* Nd2CoO4 (Fmmm, No. 69): DFT-PBEsol (remark: not the ground state) volume per atom 12.1 Å^3/atom
* AgCoCu$_{2}$ (R3m): SevenNet-l3i5 (machine-learned potential) volume per atom 13.4 Å^3/atom
* BaMn$_{4}$O$_{12}$V$_{3}$ (P1): DFT-r2SCAN magnetization M 1.05 Bohr magnetons per atom
* Se$_{4}$SnZr, 2D sheet, in-plane uniaxial ε = +1%, ⊥ shortest lattice translation: DFT-PBEsol near-Fermi-level density of states (DOS, window half-width ≈ 0.2 eV) 0.197 states/eV per atom, strain energy 0.583 meV/atom, in-plane uniaxial stress (+ tensile, − compressive) 0.508 N/m
* GeO$_{8}$Si$_{2}$Zr (Pm): DFT-PBEsol hole effective mass m$_{h}$* harmonically averaged over directions 1.720 m_e
* alpha-LiAlO2 (R-3m), +1% biaxial strain in the (0001) plane: PBE+D3(BJ) min. optical phonon freq. at Γ (imag. as negative) 252.9 cm-1
* AlC$_{3}$Ta$_{2}$ (Cmcm): DFT-PBEsol theoretical density 11.13 g/cc, mean nearest-neighbour (NN) spacing 2.162 angstrom, lattice constant a 4.388 angstrom, unit-cell parameter b 13.19 angstrom, lattice constant c 4.380 angstrom, average Al-site bond length (6 nearest neighbors) 2.183 angstrom
* zinc-blende BeS: r²SCAN+D4 G$_{H}$ 70.06 GPa, Hill Young's modulus E$_{H}$ 170.5 GPa, C$_{11}$ 166.9 GPa, C$_{12}$ 66.96 GPa, C$_{44}$ 87.85 GPa